| crystal | space group | method | shear modulus [GPa] | Young's modulus [GPa] |
|---|---|---|---|---|
| lead platinum selenide PbPtSe | #29 | r2SCAN+rVV10 | 50 | 130 |
| gallium aluminum oxide Ga$_{2}$Al$_{4}$O$_{9}$ | #165 | r²SCAN | 140 | 354 |
| TlBaLaSc$_{2}$Se$_{2}$S$_{4}$ | #9 | r²SCAN | 26 | 67 |
| strontium bismuth oxide Sr$_{5}$Bi$_{3}$O$_{12}$ | #2 | r²SCAN | 54 | 140 |
| Sr21La6O26 | Fm-3m | r²SCAN | 60 | 150 |
| potassium niobium selenide KNbSe$_{2}$ | #11 | r2SCAN+rVV10 | 34 | 86 |
| TlBi$_{3}$Te$_{2}$I$_{6}$ | #5 | r2SCAN+rVV10 | 5 | 14 |
| LaIrO3 | Pnma | r²SCAN | 55 | 150 |